First-principles data

formula, space group, functional, result
Mn2RhPt, "I4/mmm, tetragonal", DFT (r2SCAN), reflectance (450 nm) 64 %; reflectance (550 nm) 65 %; reflectance (633 nm) 60 %; reflectance (650 nm) 59 %
LuMnSi, Pnma, DFT (r2SCAN), "electrons per atom (filled shells, Lu 5d) 2.4; band centre from the Fermi level (filled shells, Lu 5d) -2.59 eV; electrons per atom (filled shells, Lu 4f) 14; band centre from the Fermi level (filled shells, Lu 4f) -4.59 eV; electrons per atom (filled shells, Mn 3d) 5.6; band centre from the Fermi level (filled shells, Mn 3d) -2.89 eV"
Ta4FeRh, P4/mcc, DFT (r2SCAN), volume 16.3 Å³/atom
La3Cu4P4F2, "I4/mmm, tetragonal", DFT (r2SCAN), resistivity times mean free path along worst axis 898 ×10⁻¹⁶ Ω m²
ordered HfTa0.5Nb0.5C2, "P2/m, monoclinic", DFT (r2SCAN), quadrupole coupling size (Nb) 17.8 MHz; highest NQR line (Nb) 2.97 MHz
TlIrIO6, "P312, trigonal", hybrid DFT (HSE06), calculated least direct gap 1.58 eV
W3Mn20C6, "R-3m, rhombohedral", DFT (r2SCAN), log moment slope with log volume 2.26; hydrostatic bulk modulus 146 GPa
Pd8AuGa2, "C2/m, monoclinic", DFT (r2SCAN), absorption of a small sphere in water (400 to 700 nm) 20 μm²/μm³; absorption of a small sphere in water (700 to 1350 nm) 4.4 μm²/μm³
RbMgBr3, P63/mmc, r2SCAN+rVV10, distance to the next valence band 0.19 eV
Fr2AgFeF6, "Fm-3m, cubic", r2SCAN+U, energy of formation -2.55 eV/atom
Y3RhIrPtZn3, "P-6, hexagonal", DFT (r2SCAN), colour CIELAB (L*) 77; colour CIELAB (a*) 2; colour CIELAB (b*) 1; colour CIELAB (C*) 3
Ca2Ni2Sn3, "C2/m, monoclinic", DFT (r2SCAN), mean interband ε2 from 800 to 2500 nm 26